Crystal & Space group & Case & Method & Calculated smallest direct gap [eV] & experiment \\
\hline
CsTlTeSe2 & C2/m & (010) surface, 5.4 Å film & r²SCAN & 1.578 & - \\
Cl$_{6}$K$_{2}$LiSc & I4/m, No. 87 & (100) face, d$_{slab}$ = 10.3 Å & HSE06 & 4.937 & - \\
SbSe2 & C2/m & sheet, 4 layers & HSE12s & 1.595 & - \\
AgBaSe$_{3}$Y & Cmcm, No. 63 & (110) face, d$_{slab}$ = 8.1 Å & r2SCAN+rVV10 & 2.299 & - \\
Na2TlPS4 & I-42m & (100) surface, 10.6 Å film & HSE06 & 3.319 & - \\
zinc-blende InP & F$\bar{4}$3m, No. 216 & - & PBEsol & 0.569 & band gap = 1.34 eV (zinc blende, 300 K) \\
BaCd$_{2}$Cs$_{2}$O$_{4}$ & C2/m, No. 12 & (010) face, d$_{slab}$ = 7.9 Å & HSE06 & 2.832 & - \\
AsNSr$_{2}$Zn & P2$_{1}$/m, No. 11 & (100) face, d$_{slab}$ = 13.0 Å & HSE12s & 1.027 & - \\